Calculated properties

We ran LDA on polar orthorhombic (Pca21) ZrO2 with Si on 6.25% of the cation sites ((111) film at 0% biaxial strain, one quasi-random Zr30Si2O64 cell, uniform polarization reversal with the polar and spacer layers swapping roles) (remark: the same calculation in r2SCAN+rVV10 missed its lab check; real films switch at far lower fields) and found that its intrinsic coercive field for forward switching, from the steepest slope of the energy path is 9.2 MV/cm and its intrinsic switching field from the maximum slope of the energy path, backward is 7.1 MV/cm.

When the Zr self-interstitial (Zr_i) in AlZr [Cmcm, orthorhombic] (having pushed one Al off its site) is calculated with RPBE + dilute-defect thermodynamics (remark: not checked against measurements; may depend on the cell's size), the effective defect formation energy in the stoichiometric compound at low temperature is 3.36 eV.

We ran ωB97M-V//ωB97X-D3(BJ) on the SH⁻ + Al(SH)2 fragmentation channel in DEA to gaseous Al(SH)3 (remark: not checked against measurements) and found that its thermochemical reaction threshold ΔE(0 K) is 1.75 eV.

We ran rev-vdW-DF2//r2SCAN+rVV10 on an inhibitor layer of isopropanol (bound by iPrOH + OH* → C3H7O* + H2O) on amorphous HfO2 with 6.7 OH per nm² (1.19 nm² cell) (remark: r2SCAN+rVV10 missed its lab check on layers' densities and losses; one patch of a glass that a learned potential made; the full layer is unfavourable at 200 °C and 100 Pa) and found that its areal density at saturation (limit: no sites left, or further molecules bound more than 0.7 eV less strongly than the first) is 5.0 molecules per nm².

We ran GGA-PBEsol on Mo-Si divacancy in Mo5Si3 [I4/mcm] (remark: the same calculation in r2SCAN missed its lab check on diffusion in compounds) and found that its effective E_f of the defect in stoichiometric material at 300 °C is 2.84 eV.

When *MoO(OH)Br2 → *MoO2Br2 + *H on Mo3Si(110) (Si-terminated) is calculated with harmonic transition-state theory on RPBE//rev-vdW-DF2, the 200 °C forward rate constant, log10(k/s⁻¹) is 0.6, the 300 °C forward rate constant, log10(k/s⁻¹) is 2.8, the 400 °C forward rate constant, log10(k/s⁻¹) is 4.4 and the log10 of the site-normalized backward rate constant in s⁻¹ at unit coverages, 300 °C is 3.6.

We ran PBE0-D3(BJ)//ωB97X-D3(BJ) on the gas-phase ion-pair formation e⁻ + WF5(NHMe) → WF4(NHMe)⁺ + F⁻ + e⁻ (remark: not checked against measurements) and found that its thermochemical reaction threshold ΔE(0 K) is 9.28 eV.

When the reaction O-H* + Ru(tmm)(CO)3 → O-Ru(CO)3(tmm·H)* (Ru(tmm)(CO)3 = tricarbonyl(trimethylenemethane)ruthenium) at a full inhibitor layer of 1,2,4-triazole (bound by triazole + OH* → C2H2N3* + H2O; 3.4 per nm²) on OH-terminated amorphous SiO2 (4.1 OH nm⁻²) (1.45 nm² cell) is calculated with HSE06-D3(BJ)//r2SCAN+rVV10 (remark: not checked against measurements; one patch of a glass that a learned potential made; the slab has a lower form), the ΔE, separated reactants → adsorbed products is 1.80 eV.

We ran transition-state theory on r2SCAN+rVV10 on the reaction C3H7O* → C3H6 + O* + H* at a full inhibitor layer of isopropanol (bound by iPrOH → C3H7O* + ½ H2; 3.8 per nm²) on bare Ru(0001) (1.57 nm² cell) (remark: this method missed its lab check on layers' densities and losses; other bonds change too; the loss may only thin the layer; the product can fall back, so it assumes a further step that takes 1 s; the products may lie far above their lowest places; the saddle may be that of another motion; with estimated vibrations) and found that its log10 of the net rate per site in s⁻¹ at 150 °C, ignoring competing reactions is 0.5, its log10 of the net rate per site in s⁻¹ at 250 °C, ignoring competing reactions is 1.1, its log10 of the net rate per site in s⁻¹ at 350 °C, ignoring competing reactions is 0.9 and its log10 of the net rate per site in s⁻¹ at 450 °C, ignoring competing reactions is 0.8.

We ran rev-vdW-DF2 on an ordered monolayer of the thiol C11H22S (R-SH → RS* + ½ H2, R = undec-10-enyl) on clean Cu(111) (5.21 molecules per nm², 2 per cell) (remark: this kind of calculation missed its lab check; without the metal adatoms that real thiolates bind) and found that its monolayer thickness (top atom of the uncoated surface to top atom of the molecules, excluding H) is 13.7 Å.

When GaN (P63mc) with Se on 2.78% of the N sites (1.2×10²¹ cm⁻³) (periodic array of neutral dopants, at the undoped r2SCAN lattice, no spin-orbit coupling) is calculated with r²SCAN (remark: the same calculation in HSE06 missed its lab check), the Burstein–Moss shift ΔEBM (undoped host, rigid bands, same electron concentration) is 1.526 eV, the m*e,opt of the undoped host in the RBA at matched carrier density is 0.463 m_0 and the unscreened ħω_p (undoped host, rigid bands, same electron concentration) is 1.91 eV.

We ran rev-vdW-DF2//r2SCAN+rVV10 on the reaction SiH3Cl(g) → SiH2Cl* + H* (dissociative adsorption) at two bonded surface atoms (bare Si and bare Si) on otherwise hydrogen-terminated Si(110) surface (1.25 nm² cell) (remark: not checked against measurements) and found that its energy of adsorption before reaction, with negative values for bound states is -0.41 eV and its reaction energy ΔE, separated reactants → product is -2.19 eV.

When CH3CH2CHC(ads) on Mo(110) is calculated with RPBE//rev-vdW-DF2 (remark: the same calculation in rev-vdW-DF2 missed its lab check; some starts fell apart, so it may be short-lived), the formation energy relative to CH4(g) and H2(g) is 3.61 eV.

When one Ar atom in amorphous Al2O3 (at one cell's bottleneck, in a ring of 6 Al and 6 O atoms, centred 0.88 Å from the nearest atom of the undisturbed glass, closest contact Ar to Al 2.22 Å) is calculated with rev-vdW-DF2 on r2SCAN+rVV10 geometries (remark: not checked against measurements; a learned potential made the glass; bonds of the glass change; a lower path may be missing), the activation energy for permeation, from the gas phase to the top of the easiest path through the glass is 5.44 eV and the diffusion activation energy ED (maximum along the most favourable pathway through the glass, measured from the most stable site) is 4.60 eV.

When an In atom (neighbours O at 2.01, 2.04, 2.12 and 2.31 Å; nearest metal Zn at 3.07 Å; 2.22 Å from the defect) at an O vacancy (charge +2; the missing O was bonded to 2 In and 1 Ga; nearest metals In at 2.2 Å, Ga at 2.5 Å, Zn at 3.2 Å, Zn at 3.3 Å and In at 3.3 Å) in non-crystalline In–Ga–Zn oxide with [In]:[Ga]:[Zn] = 5:1:6 is calculated with HSE06 on r2SCAN geometries (remark: such values missed their lab check, which had only other elements; a learned potential made the glass; includes a lasting rearrangement of the glass), the ¹¹⁵In quadrupolar coupling constant C_Q is 524 MHz and the quadrupolar asymmetry parameter ηQ is 0.69.

We ran ωB97M-V//ωB97X-D3(BJ) on the gas-phase dissociation InEt2(hmds)⁺ → InEt(hmds) + C2H5⁺ (hmds: bis(trimethylsilyl)amido) (remark: not checked against measurements) and found that its dissociation energy at 0 K is 3.09 eV.

When the gas-phase reaction WOCl4(NHMe2) → WOCl4 + HNMe2 is calculated with a collision-limit estimate on PBE0-D3(BJ) (remark: not checked against measurements), the upper limit of log10 k∞ (k∞ in s⁻¹) at 200 °C is 8.2, the upper limit of log10 k∞ (k∞ in s⁻¹) at 300 °C is 10.0 and the upper limit of log10 k∞ (k∞ in s⁻¹) at 400 °C is 11.3.

We ran a collision-limit estimate on ωB97M-V//PBE0-D3(BJ) on the gas-phase reaction PMe2(tBu) → PMe2 + tBu (remark: not checked against measurements) and found that its upper limit of log10 k∞ (k∞ in s⁻¹) at 200 °C is -10.3, its upper limit of log10 k∞ (k∞ in s⁻¹) at 300 °C is -5.0 and its upper limit of log10 k∞ (k∞ in s⁻¹) at 400 °C is -1.3.

When Y adatom on pristine freestanding monolayer h-BN is calculated with RPBE on r2SCAN+rVV10 geometries (remark: the same calculation in r2SCAN+rVV10 missed its lab check), the maximum binding energy over all sites, relative to the free atom (positive = bound) is -0.05 eV and the energy at the penetration transition state, referenced to the free atom is 5.47 eV.

We ran PBEsol on HSE06 geometries on Al on Zn's site with added H (charge +2; 2.2 Å into the amorphous InGaZn4O7 from the interface; nearest its centre are O at 1.6 Å, Zn at 2.1 Å and Al at 2.3 Å) in a stack of amorphous Al2O3 film on amorphous InGaZn4O7 (remark: atoms' shifts narrowly missed their lab check; one small model of the interface; includes a wider rearrangement of the stack) and found that its defect-induced O 1s BE shift in the initial-state approximation (one atom, 2.8 Å from the defect center) is 0.55 eV, its initial-state Zn 2p core-level shift (CLS) in binding energy due to the defect for a single atom at 3.4 Å from its centre (lower in value of 2 inequivalent sites there) is 0.41 eV, its initial-state contribution to the defect-induced Zn 2p binding-energy shift ΔEB of an individual atom 3.4 Å from the defect center (algebraically higher of 2 distinct shifts at that distance) is 0.86 eV, its defect-induced O 1s BE shift in the initial-state approximation (one atom, 3.7 Å from the defect center) is 0.55 eV, its defect-induced O 1s BE shift in the initial-state approximation (one atom, 3.8 Å from the defect center) is 0.58 eV and its defect-induced O 1s BE shift in the initial-state approximation (one atom, 4.2 Å from the defect center) is 0.21 eV.

When the gas-phase dissociation i-C4H10⁺ → tBu + H⁺ (parent molecule: isobutane) is calculated with ωB97M-V//ωB97X-D3(BJ) (remark: not checked against measurements), the dissociation energy at 0 K is 7.27 eV.

We ran CCSD(T)//ωB97X-D3(BJ) on the gas-phase dissociative electron attachment e⁻ + PtO(OH)2 → Pt(OH)2 + O⁻ (remark: not checked against measurements; some of this molecule's thresholds have a large triples correction; a ground state's spin is unsure) and found that its thermochemical reaction threshold ΔE(0 K) is 1.85 eV.

When a single Mo adatom on Ag(110) is calculated with GGA-PBEsol (remark: the same calculation in r2SCAN+rVV10 missed its lab check on metal adatoms; the adatom is metastable, as it's lower once it enters or rearranges the surface), the ΔE_ads from the free atom (negative = exothermic) is -2.921 eV.

When chlorine transfer from adsorbed SiCl4 to the Si-terminated TiSi(210) surface (b < c < a setting) to form adsorbed SiCl3 is calculated with RPBE//rev-vdW-DF2 (remark: not checked against measurements), the reaction energy at infinite separation of the adsorbed species is -1.22 eV.